Computed values

Calculations on the (210) face of barium disilicide (No. 212) with PBE yield a specific surface energy of 0.64 J m⁻².
With GW (G0W0 from r²SCAN), we obtain for BPSe2S2 (C2) a computed band gap of 2.97 eV.
Calculations on the (101) face of W2MoReC4 (No. 25) with learned potential, on a structure that it relaxed and DFT didn't yield a machine-learning force field (MLFF) adsorption energy ΔE_ads of N at a geometry relaxed only with the MLFF of -0.62 eV.
With r²SCAN, we obtain for CaAuPb (F-43m) a signed distance to the hull of all other phases (positive above) of 16 meV atom⁻¹ and a total DOS at the Fermi energy of 0.67 per eV per atom.
Calculations on Co2BeSi (No. 225) with PBEsol yield a computed band gap of 0.00 eV.
Calculations on NV⁻ in 3C-SiC at (+2, +2, +2)% strain, 1.1% ¹³C and 4.7% ²⁹Si with VASP (PBE) and PyCCE yield an isotropic ¹³C hyperfine coupling constant A_iso at C1 of 34.2 MHz, a nuclear-spin memory qubits per defect center of 0.556 and a T2* (Ramsey) of 2.47 µs.
With r²SCAN, we obtain for Ca2MgH6 (No. 225) a net spin moment of 0.00 μ_B/atom.
With r²SCAN+rVV10, we obtain for KAgBr2 (No. 156) a D_calc of 3.94 g cm⁻³, a signed distance to the hull of all other phases (positive above) of 89 meV atom⁻¹ and an E_coh of 2.88 eV per atom.
Calculations on TbCoGe3 (No. 107) with r²SCAN yield a D_calc of 8.28 g cm⁻³, a signed distance to the hull of all other phases (positive above) of 27 meV atom⁻¹ and a total DOS at the Fermi energy of 0.29 per eV per atom.
With our DFT code (r²SCAN), we obtain for GaSe doped with cadmium (10^16.6 cm⁻³) and oxygen (10^16 cm⁻³) at a growth temperature of 575 °C and an anion share of 1 a log10 of the hole concentration in cm⁻³ of 16.44 and a μ − μ_sat of -0.00538 eV.
Calculations on GaSb doped to 10^20.01 cm⁻³ with zinc, grown at 700 °C in 10^−1 bar of hydrogen with the anion chemical potential a fraction 0.7 of the way from the anion-poor to the anion-rich limit, and subsequently annealed at 400 °C with VASP (PBEsol with hybrid band edges) yield a log10 of the hole concentration in cm⁻³ of 20.01, an acceptor depth of 0.0107 eV, a log10 of the compensating charge concentration in cm⁻³ of 17.05, a common logarithm of the solubility per cubic centimeter of 20.40 and a μ − μ_sat of -0.233 eV.
Calculations on 4 um 4H-SiC (dopant conc. 2E+15 cm-3) with VASP (PBE) (remark: an upper limit) yield a log10 tunneling leakage at breakdown of -20 A/cm².
Calculations on ScZrNi2Pb2 (No. 115) with r²SCAN yield a D_calc of 9.26 g cm⁻³, an E_coh of 4.58 eV per atom and a total DOS at the Fermi energy of 0.68 per eV per atom.
With r²SCAN, we obtain for ScInO3 (No. 161) a D_calc of 5.64 g cm⁻³, a signed distance to the hull of all other phases (positive above) of 48 meV atom⁻¹ and an E_coh of 5.80 eV per atom.
With r²SCAN+rVV10, we obtain for Tl8Sm7InSe16 (No. 12) (NM calculation) a D_calc of 7.17 g cm⁻³.
Calculations on indium(III) chloride (No. 12) with r²SCAN+rVV10 yield a D_calc of 3.49 g cm⁻³, a signed distance to the hull of all other phases (positive above) of -230 meV atom⁻¹ and an E_coh of 3.11 eV per atom. Experiment gives it a density of 3.46 g/cm³ (298 K) and a cohesive energy of 2.92 eV per atom (heats of formation).